First-principles data

- gas-phase EI fragmentation CH2FCN + e⁻ → [CH2FC]⁺ (rearrangement ion) + N + 2e⁻, parent molecule: fluoroacetonitrile: PBE0-D3(BJ)//ωB97X-D3(BJ) thermochemical threshold energy at 0 K 15.40 eV
- reaction RhCl(PF3)(g) + e⁻ → RhCl⁺(g) + PF3⁻(g) + e⁻: B2GP-PLYP-D3(BJ)//ωB97X-D3(BJ) (remark: not checked against measurements; a ground state's spin is unsure) thermochemical threshold energy at 0 K 11.31 eV